Calculations on S on N's site next to a vacancy of N in wurtzite GaN (space group P63mc) (charge +1, spin 1/2, about C1 symmetry, nucleus: Ga with 2 N at 1.95 Å, 1 S at 2.34 Å and 1 Ga at 2.62 Å, 3.16 Å from the atom with the most spin) with hybrid DFT (HSE06) yield a CQ(⁶⁹Ga) of 38.0 MHz, a η of 0.18, a site spin magnetisation (Voronoi-cell integration) of 0.149 electrons, a s contribution to the site's PAW-sphere spin magnetisation of 0.047 electrons, a p-projected spin magnetization within the atom's PAW sphere of 0.049 electrons and a d-orbital spin population in the atom's PAW sphere of 0.012 electrons.
Calculations on the S_O–In_Ga center in β-gallia (charge +1, spin 1/2, on the O site with 3 Ga at a mean 1.91 Å and the Ga site with 6 O at a mean 2.00 Å, about C1 symmetry, nucleus: Ga with 3 O at 1.81 to 1.83 Å and 1 S at 2.23 Å, 2.23 Å from the atom with the most spin) with PBEsol on HSE06 geometries (remark: this charge is never the stable one) yield a CQ(⁶⁹Ga) of 28.3 MHz and a site spin magnetisation (Voronoi-cell integration) of 0.003 electrons.